First-principles data

Calculations on C_i in cristobalite-like germanium(IV) selenide [I-42d] with DD-RSH-CAM (remark: a lower state may be missing; a further charge may be stable; this method missed its lab check) yield a highest stable charge state of 2 e and a lower end of the stable charge-state range of -2 e.

With HSE, we obtain for Mo_i in tetraboron carbide [Cm] (remark: a lower state may be missing; this method missed its lab check) a highest stable charge state of 2 e and a lower end of the stable charge-state range of -2 e.

Calculations on Fe_Cu in cuprite (dicopper oxide) with r2SCAN with HSE06 band edges (remark: a further charge may be stable; this method missed its lab check) yield a highest stable charge state of 1 e and a lower end of the stable charge-state range of 0.00 e.

With DD-RSH-CAM, we obtain for S on N's site in h-BN [P63/mmc] (remark: this method missed its lab check) a highest stable charge state of 1 e and a lower end of the stable charge-state range of -1 e.

With HSE, we obtain for W_i in baddeleyite-type hafnium dioxide (remark: a lower state may be missing; a further charge may be stable; this method missed its lab check) a highest stable charge state of 6 e and a lower end of the stable charge-state range of 0.00 e.

With HSE, we obtain for Zn_In in wurtzite indium mononitride (remark: this method missed its lab check) a highest stable charge state of 0.00 e and a lower end of the stable charge-state range of -1 e.

Calculations on V_Mo in free-standing monolayer MoSi2N4 with HSE (remark: a further charge may be stable) yield a most positive stable charge state of 0.00 e and a lowest accessible stable charge state q of -2 e.

With DD-RSH-CAM, we obtain for O_N in alpha-gallium mononitride (remark: this method missed its lab check) a highest stable charge state of 1 e and a lower end of the stable charge-state range of 0.00 e.

Calculations on Cr_i in tetragonal perovskite lead titanium oxide with DD-RSH-CAM (remark: a lower state may be missing; a further charge may be stable; this method missed its lab check) yield a highest stable charge state of 6 e and a lower end of the stable charge-state range of 0.00 e.

Calculations on Cu_C in 4H-carborundum (lattice site of multiplicity 2 and Wyckoff letter a, bonded to 4 Si, bond lengths averaging 1.89 Å) with r2SCAN with HSE06 band edges (remark: a further charge may be stable; this method missed its lab check) yield a highest stable charge state of 3 e.

Calculations on Pt_Ga in IGZO [R3m] with r2SCAN with HSE06 band edges yield a highest stable charge state of 2 e and a lower end of the stable charge-state range of -1 e.

With r2SCAN+rVV10 with HSE06 band edges, we obtain for interstitial C in ZnTe [F-43m] (remark: a lower state may be missing) a highest stable charge state of 1 e and a lower end of the stable charge-state range of -2 e.

With DD-RSH-CAM, we obtain for B_S in tungstenite (tungsten(IV) sulfide) [P63/mmc] a highest stable charge state of 0.00 e and a lower end of the stable charge-state range of -1 e.

With HSE, we obtain for interstitial Al in 2H-MoTe2 [P63/mmc] (remark: a lower state may be missing; a further charge may be stable; this method missed its lab check) a highest stable charge state of 2 e and a lower end of the stable charge-state range of 0.00 e.

With DD-RSH-CAM, we obtain for interstitial Ag in zinc-blende InP [F-43m] (remark: a lower state may be missing; this method missed its lab check) a highest stable charge state of 1 e and a lower end of the stable charge-state range of 0.00 e.

With DD-RSH-CAM, we obtain for Li on Ge's site in alpha-GeTe [R3m] (remark: this method missed its lab check) a highest stable charge state of 0.00 e and a lower end of the stable charge-state range of -1 e.